Simulation summary

Bi3Te4 (space group R-3m), sheet, 2 layers
functional: r2SCAN+D4+SOC
WF: 4.63 eV

monoclinic PtV₂Te₆ (space group C2/m, No. 12), 2D sheet, 2L
functional: HSE06+D3(BJ)
WF: 5.14 eV

(100) tetragonal CaAu₂GaAl surface (space group I4̄m2, No. 119), slab thickness = 4.1 Å
functional: HSE06
WF: 3.76 eV

Ni₂Se₃S, neutral V_S defect in a sheet, supercell of 36 atoms
functional: WC
remark: doubtful
WF: 5.29 eV

BiSbSeTe₂, Br_Te defect (next to 3 Bi) in a sheet, Br doping level: 12.5%
functional: HSE06
remark: doubtful
WF: 4.19 eV

(101̄0) rhombohedral trinickel diselenide surface, slab thickness = 5.1 Å
functional: PBEsol
WF: 4.86 eV

(001) monoclinic TiTa₂W₄ surface (space group C2/m, No. 12), slab thickness = 14.2 Å
functional: PBEsol
WF: 4.15 eV

ZrTa2C3 (space group I4/mmm), (001) surface, 20.3 Å film
functional: r2SCAN
WF: 3.62 eV